Calculated properties

gas-phase ion-pair formation e⁻ + Cu(OH)(iPr-amd) → Cu(iPr-amd)⁺ + OH⁻ + e⁻, iPr-amd: N,N'-diisopropylacetamidinato
functional: B2GP-PLYP-D3(BJ)//ωB97X-D3(BJ)
remark: not checked against measurements
thermodynamic threshold (T = 0 K): 7.67 eV

the gas-phase dissociative electron attachment e⁻ + GeMe3(dmp) → GeMe2(dmp) + CH3⁻, dmp: 3-dimethylaminopropyl
functional: r2SCAN-D4//ωB97X-D3(BJ)
remark: not checked against measurements
thermodynamic threshold (T = 0 K): 3.23 eV

the gas-phase ion-pair formation e⁻ + La(NMe2)2(OH) → La(NMe2)2⁺ + OH⁻ + e⁻
functional: r2SCAN-D4//ωB97X-D3(BJ)
remark: not checked against measurements
thermodynamic threshold (T = 0 K): 8.00 eV

the gas-phase dissociative electron attachment e⁻ + YH(tBu)2 → YH(tBu) + tBu⁻
functional: PBE0-D3(BJ)//ωB97X-D3(BJ)
remark: not checked against measurements
thermodynamic threshold (T = 0 K): 2.58 eV

the gas-phase dissociative electron attachment e⁻ + Pd(MeCp)(allyl) → Pd(MeCp) + allyl⁻
functional: PBE0-D3(BJ)//ωB97X-D3(BJ)
remark: not checked against measurements
thermodynamic threshold (T = 0 K): 2.55 eV

gas-phase ion-pair formation e⁻ + Cr(CO)5(CNMe) → Cr(CO)4(CNMe)⁻ + CO⁺ + e⁻, CNMe: methyl isocyanide
functional: ωB97M-V//ωB97X-D3(BJ)
remark: not checked against measurements
thermodynamic threshold (T = 0 K): 14.49 eV

the gas-phase dissociative ionization e⁻ + VCl3(NEt2) → VCl3 + NEt2⁺ (rearranged) + 2 e⁻
functional: PBE0-D3(BJ)//ωB97X-D3(BJ)
remark: not checked against measurements
thermodynamic threshold (T = 0 K): 7.84 eV

gas-phase dissociative ionization e⁻ + PdCl2(cod) → PdCl2 + cod⁺ + 2 e⁻, cod: 1,5-cyclooctadiene
functional: ωB97M-V//ωB97X-D3(BJ)
remark: not checked against measurements
thermodynamic threshold (T = 0 K): 11.19 eV

e + YCl3(THF) → YCl2(THF) + Cl⁻ (dissociative attachment, gas phase), thf: tetrahydrofuran
functional: r2SCAN-D4//ωB97X-D3(BJ)
remark: not checked against measurements
thermodynamic threshold (T = 0 K): 2.06 eV

gas-phase dissociative electron attachment e⁻ + Hf(OMe)3(OSiMe3) → Hf(OMe)2(OSiMe3) + OCH3⁻
functional: B2GP-PLYP-D3(BJ)//ωB97X-D3(BJ)
remark: not checked against measurements
thermodynamic threshold (T = 0 K): 3.72 eV

gas-phase dissociative ionization e⁻ + HfEt(NMe2)2 → HfEt(NMe2) + NMe2⁺ (rearranged) + 2 e⁻
functional: PBE0-D3(BJ)//ωB97X-D3(BJ)
remark: not checked against measurements; the spin-orbit correction may lower a closed shell slightly too much
thermodynamic threshold (T = 0 K): 9.77 eV

gas-phase dissociative ionization e⁻ + LaCp2(SiH3) → LaCp(SiH3)⁺ (rearranged) + Cp + 2 e⁻
functional: ωB97M-V//ωB97X-D3(BJ)
remark: not checked against measurements
thermodynamic threshold (T = 0 K): 9.31 eV

the gas-phase dissociative ionization e⁻ + Co(CO)2(NO)(NMe3) → Co(CO)(NO)(NMe3)⁺ + CO + 2 e⁻
functional: ωB97M-V//ωB97X-D3(BJ)
remark: not checked against measurements; far from the other functionals; spin-contaminated
thermodynamic threshold (T = 0 K): 7.37 eV

electron-induced cleavage of a free FeCl2(CO)2 molecule into neutral FeCl2(CO), the CO⁺ fragment ion and 2 outgoing electrons
functional: CCSD(T)//ωB97X-D3(BJ)
remark: not checked against measurements
thermodynamic threshold (T = 0 K): 14.57 eV

gas-phase dissociative electron attachment e⁻ + CrO2H(NMe2) → CrO2H⁻ + NMe2
functional: r2SCAN-D4//ωB97X-D3(BJ)
remark: not checked against measurements; the double hybrid and the other functionals disagree
thermodynamic threshold (T = 0 K): 0.66 eV

gas-phase DEA channel yielding YCl2⁻ and the 2-propyl radical from Y(iPr)Cl2
functional: B2GP-PLYP-D3(BJ)//ωB97X-D3(BJ)
remark: not checked against measurements
thermodynamic threshold (T = 0 K): 1.02 eV

gas-phase dissociative electron attachment e⁻ + NbF5(NCMe) → NbF4(NCMe) + F⁻, NCMe: acetonitrile
functional: ωB97M-V//ωB97X-D3(BJ)
remark: not checked against measurements
thermodynamic threshold (T = 0 K): 1.91 eV

gas-phase ion-pair formation e⁻ + MnCp(CO)2(NH3) → MnCp(CO)2⁻ + NH3⁺ + e⁻
functional: B2GP-PLYP-D3(BJ)//ωB97X-D3(BJ)
remark: not checked against measurements; the double hybrid and the other functionals disagree; spin-contaminated
thermodynamic threshold (T = 0 K): 10.88 eV

gas-phase dissociative electron attachment e⁻ + AsMe2(OiPr) → AsMe2 + OiPr⁻
functional: r2SCAN-D4//ωB97X-D3(BJ)
remark: not checked against measurements
thermodynamic threshold (T = 0 K): 1.25 eV

the gas-phase dissociative ionization e⁻ + CoCp(vtms) → Co(vtms)⁺ (rearranged) + Cp + 2 e⁻, vtms: vinyltrimethylsilane
functional: B2GP-PLYP-D3(BJ)//ωB97X-D3(BJ)
remark: not checked against measurements; spin-contaminated
thermodynamic threshold (T = 0 K): 9.10 eV

the gas-phase dissociative electron attachment e⁻ + VCl3(SMe) → VCl3 + SMe⁻
functional: CCSD(T)//ωB97X-D3(BJ)
remark: not checked against measurements; some of this molecule's thresholds have a large triples correction
thermodynamic threshold (T = 0 K): 0.74 eV

the gas-phase ion-pair formation e⁻ + PH2(hmds) → PH(hmds)⁺ + H⁻ + e⁻, hmds: bis(trimethylsilyl)amido
functional: r2SCAN-D4//ωB97X-D3(BJ)
remark: not checked against measurements
thermodynamic threshold (T = 0 K): 8.87 eV

Cr(CO)4⁻ formation through loss of neutral PF3 in DEA to gaseous Cr(CO)4(PF3)
functional: r2SCAN-D4//ωB97X-D3(BJ)
remark: not checked against measurements
thermodynamic threshold (T = 0 K): -0.36 eV

La(NCO)2⁻ formation through loss of neutral NCO in DEA to gaseous La(NCO)3
functional: B2GP-PLYP-D3(BJ)//ωB97X-D3(BJ)
remark: not checked against measurements
thermodynamic threshold (T = 0 K): 3.93 eV